With HSE06, we obtain for the NbMoSi(10-10) surface (P-62m) (t$_{film}$ = 11.9 Å) an average DOS within approximately ±0.2 eV of the Fermi level of 0.400 states/eV per atom.
With HSE06, we obtain for CsSmS$_{2}$ (R-3m) an average DOS within approximately ±0.2 eV of the Fermi level of 0.754 states/eV per atom, an electron spin polarization in an energy window around E$_{F}$ of 100 % and a highest spin moment of any atom of 5.255 Bohr magnetons.
Calculations on the TaMoSi$_{2}$C$_{4}$(11-20) surface (P3m1) (t$_{film}$ = 7.8 Å) with r²SCAN+SOC yield an average DOS within approximately ±0.2 eV of the Fermi level of 0.260 states/eV per atom.
With r2SCAN, we obtain for the (101) surface of Ca2Rh (I4/mcm) (9.2 Å film) an average DOS within approximately ±0.2 eV of the Fermi level of 0.626 states/eV per atom.
Calculations on the (10-10) surface of Ba3FeSb2O6 (P-3m1) (10.0 Å film) with HSE06 (remark: not the ground state; doubtful: the cells may be in different spin or electronic states, so their differences needn't come from the stated change) yield an average DOS within approximately ±0.2 eV of the Fermi level of 0.182 states/eV per atom and an electron spin polarization in an energy window around E$_{F}$ of -97.96 %.
Calculations on the Ir$_{3}$Rh(100) surface (I4/mmm) (t$_{film}$ = 7.6 Å) with HISS yield an average DOS within approximately ±0.2 eV of the Fermi level of 1.103 states/eV per atom.
With PBEsol, we obtain for a (110) film of Y3Au2Zn (about 13 Å thick, with Ag for the outermost Au) an average DOS within approximately ±0.2 eV of the Fermi level of 0.859 states/eV per atom.
With HISS, we obtain for the Ti$_{2}$Bi(100) surface (I4/mmm) (t$_{film}$ = 8.1 Å) an average DOS within approximately ±0.2 eV of the Fermi level of 0.831 states/eV per atom.
With mBEEF, we obtain for a 2D form of TaW$_{2}$S$_{3}$Se$_{3}$ (Cm) (1L) an average DOS within approximately ±0.2 eV of the Fermi level of 0.350 states/eV per atom.
With r2SCAN, we obtain for the Au$_{2}$In(101) surface (I4/mcm) (t$_{film}$ = 9.1 Å) an average DOS within approximately ±0.2 eV of the Fermi level of 0.329 states/eV per atom.
Calculations on the BaMgAg(100) surface (I4/mmm) (t$_{film}$ = 11.8 Å) with PBEsol+D3(BJ) yield an average DOS within approximately ±0.2 eV of the Fermi level of 0.723 states/eV per atom.
Calculations on the Sc$_{2}$Mn$_{2}$Ga$_{2}$C(010) surface (C2/m) (t$_{film}$ = 6.6 Å) with r2SCAN yield an average DOS within approximately ±0.2 eV of the Fermi level of 0.563 states/eV per atom, an electron spin polarization in an energy window around E$_{F}$ of 5.82 % and a highest spin moment of any atom of 3.266 Bohr magnetons.
Calculations on the Ti$_{3}$MoPt(001) surface (Cmcm) (t$_{film}$ = 8.8 Å) with LDA yield an average DOS within approximately ±0.2 eV of the Fermi level of 0.823 states/eV per atom.
Calculations on Ag$_{3}$In$_{2}$Sn$_{2}$ (C2/m) with rev-vdW-DF2 yield an average DOS within approximately ±0.2 eV of the Fermi level of 0.332 states/eV per atom.
Calculations on ScAgAs2 (P4/nmm) with HSEsol yield an average DOS within approximately ±0.2 eV of the Fermi level of 0.226 states/eV per atom.
With HSE06, we obtain for the ScPd$_{4}$Au$_{5}$(001) surface (P-1) (t$_{film}$ = 6.1 Å) an average DOS within approximately ±0.2 eV of the Fermi level of 0.229 states/eV per atom.